First-principles data

crystal, symmetry, case, method, "E − E(Cm order, 44% unlike pairs) [meV/atom]"
Cd2SSe, Cm, Cm order with 56% unlike pairs, Stillinger-Weber (force field), -1.177